Computed values

- rock-salt CaO: r2SCAN, from the elastic constants compressional wave speed in the polycrystal 8.19 km s⁻¹, vt (polycrystal) 4.93 km s⁻¹, θD from the elastic constants Cij 677 K [measured: longitudinal speed of sound = 8.118 km/s (rock salt, 298 K, Hill average of single-crystal constants, ultrasonic pulse), transverse speed of sound = 4.92 km/s (rock salt, 298 K, Hill average of single-crystal constants, ultrasonic pulse), Debye temperature = 654 K (lime, from elastic constants)]
- 3R-LaCuO2: r2SCAN+U, from the elastic constants compressional wave speed in the polycrystal 5.17 km s⁻¹, vt (polycrystal) 2.25 km s⁻¹, θD from the elastic constants Cij 278 K
- Ag1 Bi1 S2 in C2/c: r2SCAN, from the elastic constants compressional wave speed in the polycrystal 2.63 km s⁻¹, vt (polycrystal) 1.40 km s⁻¹, θD from the elastic constants Cij 159 K [measured: Ag1 Bi1 S2 (cation-disordered rock salt cubic, Fm-3m): longitudinal speed of sound = 3047 m/s, transverse speed of sound = 1476 m/s]
- F6 Fe1 Zn2 in C2/m: r2SCAN+U, from the elastic constants compressional wave speed in the polycrystal 4.37 km s⁻¹, vt (polycrystal) 2.17 km s⁻¹, θD from the elastic constants Cij 297 K
- Be1 Mg1 Te2 in I-42d: r2SCAN+rVV10, from the elastic constants compressional wave speed in the polycrystal 4.25 km s⁻¹, vt (polycrystal) 2.29 km s⁻¹, θD from the elastic constants Cij 250 K
- CrIr2V3O12 in Imm2: r2SCAN+U, from the elastic constants compressional wave speed in the polycrystal 5.54 km s⁻¹, vt (polycrystal) 3.03 km s⁻¹, θD from the elastic constants Cij 436 K
- Hf1 Mo1 S1 Se1 Te2 in P-3m1: rev-vdW-DF2, from the elastic constants compressional wave speed in the polycrystal 3.09 km s⁻¹, vt (polycrystal) 1.81 km s⁻¹, θD from the elastic constants Cij 189 K
- ordered K0.5Na0.5NiO2 in P1: r2SCAN+U, from the elastic constants compressional wave speed in the polycrystal 4.78 km s⁻¹, vt (polycrystal) 2.33 km s⁻¹, θD from the elastic constants Cij 295 K
- Ca1 Fe1 N1 in P4/mmm: r2SCAN, from the elastic constants compressional wave speed in the polycrystal 6.74 km s⁻¹, vt (polycrystal) 3.96 km s⁻¹, θD from the elastic constants Cij 495 K
- Na6 Ni3 Si34 in R-3m: r2SCAN, from the elastic constants compressional wave speed in the polycrystal 8.05 km s⁻¹, vt (polycrystal) 4.75 km s⁻¹, θD from the elastic constants Cij 592 K
- Al5 Co1 O18 Te3 in C2/m: r2SCAN, from the elastic constants compressional wave speed in the polycrystal 8.75 km s⁻¹, vt (polycrystal) 5.12 km s⁻¹, θD from the elastic constants Cij 785 K
- CaCo5O10 in C2/c: r2SCAN+U, from the elastic constants compressional wave speed in the polycrystal 5.45 km s⁻¹, vt (polycrystal) 3.25 km s⁻¹, θD from the elastic constants Cij 395 K